Computed values

With r2SCAN, we obtain for O10 Sn3 Ti2 (Cmm2) an energy above the convex hull of 32 meV per atom, an atomization energy per atom of 5.59 eV per atom, a density of 5.93 g/cc and a SOC-corrected formation energy of -2.415 eV per atom.